{"formula": "Mg5Si3", "sg": "I4/mcm", "case": "Pb substituting for Mg (5-fold site), 1 in 40", "xc": "SevenNet-0 (machine-learned potential)", "substitution energy [eV]": 0.5}
{"formula": "monoclinic SnGe6Se3Te4", "sg": "Cm, No. 8", "xc": "HSE", "calculated widest gap near the Fermi level [eV]": 0.551, "calculated gap between filled and empty levels [eV]": 0.551}
{"formula": "tetragonal HfTi3Cr3N7", "sg": "I4mm, No. 107", "case": "point defect O_N (site 6 of 7), dopant: O, 14.3%", "xc": "GGA-PBEsol", "remark": "not the ground state", "density of states within about 0.4 eV of the Fermi level [states/eV per atom]": 0.464, "spin polarisation near the Fermi level [%]": 11.08, "net spin moment of the cell [μB]": 7.329, "largest spin moment on one atom [μB]": 2.608}
{"formula": "monoclinic Ag2SiTe3", "sg": "Cc, No. 9", "xc": "MACE-MPA-0 (machine-learned potential)", "lowest optical phonon at the zone centre (negative if imaginary) [cm⁻¹]": 27.79}
{"formula": "orthorhombic SrCuSn2", "sg": "Cmcm, No. 63", "xc": "GGA-PBEsol", "formation energy [eV per atom]": -0.5}
{"formula": "monoclinic In5GaP6", "sg": "P2, No. 3", "xc": "r²SCAN", "lattice constant a [Å]": 5.831, "lattice constant b [Å]": 5.834, "lattice constant c [Å]": 9.208}
{"formula": "tetragonal La2AgGa2", "sg": "P4/mbm, No. 127", "case": "(1 0 0) face, 14.2 Å slab", "xc": "GGA-PBEsol", "surface energy [J/m²]": 1.1}
{"formula": "orthorhombic Ti5Ru6Sb", "sg": "Immm, No. 71", "case": "neutral point defect V_Ru (next to 6 Ru, 2 Sb and 6 Ti), 24-atom cell, chemical potentials of the pure elements", "xc": "r2SCAN+SOC", "remark": "doubtful: it includes the strain energy of another functional's geometry", "formation energy [eV]": 1.4}
{"formula": "tetragonal PtRh2S4", "sg": "I41/amd, No. 141", "case": "point defect Sb_S, 1/16 substitution", "xc": "r²SCAN", "density of states within about 0.4 eV of the Fermi level [states/eV per atom]": 0.484}
{"formula": "orthorhombic diantimony trisulfide", "case": "point defect Cr_Sb (3-fold site), 1/16 substitution", "xc": "GGA-PBEsol", "net spin moment of the cell [μB]": 3, "largest spin moment on one atom [μB]": 3.275}
{"formula": "orthorhombic TaW3S4Se4", "sg": "Pmm2, No. 25", "xc": "DFT-LDA", "density of states within about 0.4 eV of the Fermi level [states/eV per atom]": 0.286}
{"formula": "monoclinic Zr8N3O2", "sg": "C2/m, No. 12", "case": "(1 1 0) face, 11.0 Å slab", "xc": "WC", "remark": "doubtful: it includes the strain energy of another functional's geometry", "surface energy [J/m²]": 2.1}
{"formula": "orthorhombic Ni4ZnO5", "sg": "Immm, No. 71", "case": "(0 0 1) face, 21.9 Å slab", "xc": "PBEsol+DMFT", "remark": "not the ground state", "calculated band gap [eV]": 3.1}
{"formula": "orthorhombic Y3VO7", "sg": "C2221, No. 20", "case": "neutral point defect v_O (site 1 of 5), 44-atom cell, chemical potentials of the pure elements", "xc": "r²SCAN", "formation energy [eV]": 5.4}
{"formula": "CuGeAsS", "sg": "R3m", "case": "(11-20) surface, 7.6 Å film", "xc": "DFT-LDA", "remark": "doubtful: it includes the strain energy of another functional's geometry", "surface energy [J/m²]": 0.8}
{"formula": "orthorhombic TiNbRu3Al", "sg": "Amm2, No. 38", "case": "(0 1 0) face, 4.3 Å slab", "xc": "r²SCAN", "work function [eV]": 4.6}
{"formula": "tetragonal MgSc3Pd2", "sg": "P4/mmm, No. 123", "case": "(1 1 0) face, 7.1 Å slab", "xc": "MACE-MPA-0 (machine-learned potential)", "surface energy [J/m²]": 1.0}
{"formula": "Mn3AlTe6", "sg": "P1", "xc": "GGA-PBEsol", "lattice constant a [Å]": 3.940, "lattice constant b [Å]": 6.846, "lattice constant c [Å]": 9.630}
{"formula": "tetragonal CoCuSn4", "sg": "P4/mmm, No. 123", "case": "(1 0 1) face, 3.6 Å slab", "xc": "HSE12s", "remark": "doubtful: the cells may be in different spin or electronic states, so their differences needn't come from the stated change", "work function [eV]": 4.3}
{"formula": "tetragonal ordered Sn0.2Ge0.8", "sg": "I41/a, No. 88", "case": "(1 0 1) face, slab thickness 9.9 Å, H-passivated", "xc": "rMS-RPBEl", "remark": "doubtful: it includes the strain energy of another functional's geometry", "surface energy relative to the bulk and H2 molecules [J/m²]": 0.409}
{"formula": "monoclinic Pd5PtCu4", "sg": "P2/m, No. 10", "xc": "HISS", "calculated band gap [eV]": 0.0}
{"formula": "tetragonal Sc4ZrZn", "sg": "P4/mmm, No. 123", "case": "(1 1 0) face, 6.8 Å slab", "xc": "HISS", "remark": "doubtful: it includes the strain energy of another functional's geometry", "surface energy [J/m²]": 1.4}
{"formula": "tetragonal NaMg2InSe4", "sg": "I-42m, No. 121", "xc": "HISS", "calculated smallest direct gap [eV]": 3.385, "hole mass (harmonic mean over directions) [m_e]": 0.626}
{"formula": "cubic Mn2RuSn", "sg": "F-43m, No. 216", "case": "(1 1 0) face, 6.4 Å slab", "xc": "GGA-PBEsol", "density of states within about 0.2 eV of the Fermi level [states/eV per atom]": 1.027, "spin polarisation near the Fermi level [%]": 0.74, "largest spin moment on one atom [μB]": 3.544}
{"formula": "tetragonal YAg8", "sg": "I4/mmm, No. 139", "case": "(1 1 0) face, 18.6 Å slab", "xc": "r2SCAN+D3(BJ)", "work function [eV]": 4.2}
{"formula": "hexagonal YH3O3", "case": "(0001) face, 8.7 Å slab", "xc": "GGA-PBEsol", "ionization energy [eV]": 5.5}
{"formula": "trigonal In4GaAl3N8", "sg": "P3m1, No. 156", "case": "point defect Sn_Al (site 3 of 3), 1/9 substitution", "xc": "GGA-PBEsol", "substitution energy [eV]": 3.2}
{"formula": "cubic PtCu", "sg": "Pm-3m, No. 221", "xc": "r²SCAN", "remark": "doubtful: the average over energy may be far from the value at the Fermi level itself, and can even change the other way", "density of states within about 0.4 eV of the Fermi level [states/eV per atom]": 1.146}
{"formula": "ZrMoZn4", "sg": "F-43m", "case": "neutral Zn-on-Zr antisite, 24-atom cell", "xc": "BEEF-vdW", "density of states within about 0.4 eV of the Fermi level [states/eV per atom]": 0.763}
{"formula": "rhombohedral Ir3Co2", "sg": "R-3m, No. 166", "xc": "GGA-PBEsol", "magnetic moment [μB per atom]": 0.6}
{"formula": "monoclinic Sr3In4Ga2", "sg": "C2/m, No. 12", "xc": "GGA-PBEsol", "formation energy [eV per atom]": -0.5}
{"formula": "triclinic Ge23Se", "sg": "P1, No. 1", "case": "short dopant–dopant distance", "xc": "HSE", "remark": "doubtful: it includes the strain energy of another functional's geometry", "interaction energy of the pair (negative for attraction) [eV]": -1.183}